DFT results

- InBi2Te (space group P4/mmm): r²SCAN+rVV10 mass per unit volume 8.58 g cm⁻³, decomposition energy ΔE_d (compound minus competing phases) 96 meV/atom, energy of cohesion 2.69 eV/atom, N(E_F) 0.56 per eV per atom
- Cd4ZnTe5 (space group I-4): r²SCAN+rVV10 mass per unit volume 5.76 g cm⁻³, decomposition energy ΔE_d (compound minus competing phases) 2 meV/atom, energy of cohesion 2.45 eV/atom
- V2W4Mo3 (space group P-3m1): r2SCAN mass per unit volume 13.68 g cm⁻³, decomposition energy ΔE_d (compound minus competing phases) 17 meV/atom, energy of cohesion 6.54 eV/atom, N(E_F) 0.44 per eV per atom
- ZnGa2SnP4 (space group I-42m): r2SCAN mass per unit volume 4.34 g cm⁻³, decomposition energy ΔE_d (compound minus competing phases) 6 meV/atom, energy of cohesion 3.38 eV/atom
- In12RuV3O28 (space group Imm2): r2SCAN mass per unit volume 6.52 g cm⁻³, decomposition energy ΔE_d (compound minus competing phases) 60 meV/atom, energy of cohesion 4.82 eV/atom
- La2H4Se (space group R-3m): r2SCAN mass per unit volume 5.55 g cm⁻³, decomposition energy ΔE_d (compound minus competing phases) -19 meV/atom, energy of cohesion 3.98 eV/atom
- LaAsTe (space group Pnma): r2SCAN mass per unit volume 6.54 g cm⁻³, decomposition energy ΔE_d (compound minus competing phases) -45 meV/atom, energy of cohesion 4.53 eV/atom
- HfIr7N16 (space group P1): r2SCAN mass per unit volume 12.86 g cm⁻³, decomposition energy ΔE_d (compound minus competing phases) 384 meV/atom, energy of cohesion 5.34 eV/atom, N(E_F) 0.17 per eV per atom
- LaMg3Ag2 (space group P6/mmm): r2SCAN mass per unit volume 5.09 g cm⁻³, decomposition energy ΔE_d (compound minus competing phases) -2 meV/atom, energy of cohesion 2.70 eV/atom, N(E_F) 0.63 per eV per atom
- Sr3Bi4 (space group Cmcm): r2SCAN mass per unit volume 7.20 g cm⁻³, decomposition energy ΔE_d (compound minus competing phases) 32 meV/atom, energy of cohesion 2.93 eV/atom, N(E_F) 0.27 per eV per atom
- Ca2CuIn3 (space group Cm): r2SCAN mass per unit volume 5.47 g cm⁻³, decomposition energy ΔE_d (compound minus competing phases) 39 meV/atom, energy of cohesion 3.00 eV/atom, N(E_F) 0.42 per eV per atom
- Sr2Ta5O9 (space group P4/mmm): r2SCAN mass per unit volume 9.87 g cm⁻³, decomposition energy ΔE_d (compound minus competing phases) 48 meV/atom, energy of cohesion 7.12 eV/atom, N(E_F) 0.13 per eV per atom